compound, space group, system, functional, remark, result
AlGaS2Te, Cc, -, r2SCAN, -, volumetric mass density 3.696 g/cm^3; unit-cell edge length a 10.07 Å; b 10.08 Å; c 7.156 Å; interaxial angle β in the conventional cell 134.5 degrees; mean Ga–neighbor distance (4 nearest neighbors) 2.392 Å
Ag4CaSb2, R-3m, -, MS-PBEl, -, density of states N(E) averaged over approximately E_F ± 0.2 eV 0.147 states/eV per atom
Au6LiAg, Cmmm, -, r2SCAN, -, distance from Ag to its farthest first-shell neighbor 2.907 Å
Zn2SbBr, I-42d, -, PBEsol+U, doubtful, average high-frequency dielectric constant 8.165; orientationally averaged refractive index in the long-wavelength limit 2.857
RbMg4Sb3, P4/mmm, P = 4 GPa, LDA, -, theoretical minimum direct band gap 0.732 eV
Cd2SiTe4, I-42m, -, r²SCAN+D4, -, static ε_r 10.3
LuAuF6, R-3, on the lattice of YAuF6, rev-vdW-DF2+U+SOC, -, density of states N(E) averaged over approximately E_F ± 0.2 eV 0.807 states/eV per atom
ZrTiPd, P4/nmm, -1.6% biaxial strain in the (001) plane, EAM (force field), doubtful: it relaxed to a cell whose proportions differ from the given one's by over 8%, cell volume per atom 19.0 A^3/atom
BaAcGaO4, I4mm, -, r²SCAN+D3(BJ), -, orientationally averaged effective hole mass (harmonic average) 1.264 m_e
ZnN6, P21/c, -, HSE12s, -, theoretical minimum direct band gap 5.477 eV
Lu3HfPd4, Cm, "uniaxially strained by +1.6% along [001], zero transverse strain", r2SCAN, -, lowest zone-centre optic mode frequency (negative when imaginary) 31.22 cm⁻¹
HfSnSe2Te2, P-3m1, -, rVV10, -, lowest zone-centre optic mode frequency (negative when imaginary) 22.08 cm⁻¹
BaCaF4, Cmc21, -, PET-MAD-S 1.6 (machine-learned potential), -, G_Hill 18.73 GPa; isotropic Young's modulus in the Voigt–Reuss–Hill (VRH) scheme 49.42 GPa; ν_VRH 0.319; v_L (polycrystal) 4.205 km s⁻¹; polycrystalline transverse sound velocity 2.167 km s⁻¹; Debye temperature Θ_D from the average sound velocity 277.8 K
beta-BaHfP2O8, -, ε_biax = -0.75% in the (0001) plane, HSE06, -, theoretical minimum direct band gap 6.376 eV
AcAgOS, P4/nmm, lattice fixed to that of AcAgOSe, MACE-MPA-0+D3(BJ) (machine-learned potential), -, lowest zone-centre optic mode frequency (negative when imaginary) 33.71 cm⁻¹
LaAlSe2, Pmn21, -, PBEsol, -, volumetric mass density 5.749 g/cm^3; nearest-neighbor distance averaged over all atoms 2.693 Å; unit-cell edge length a 4.108 Å; b 7.719 Å; c 5.899 Å; average distance from the Al site to its first coordination shell 2.467 Å